At the PBEsol+U level, LiNbO3-type ZnTiO3 [R3c] (remark: doubtful: it includes the strain energy of another functional's geometry) shows an energy measured from that of the R-3 ordering with an unlike-pair fraction of 25% of 16.77 meV atom⁻¹. According to HSE06, cadmium tin oxide (CdSnO3) [R32] (ordered, space group R3, 75% unlike pairs) (remark: doubtful: it includes the strain energy of another functional's geometry) has an energy measured from that of the R-3 ordering with an unlike-pair fraction of 25% of 47.12 meV atom⁻¹.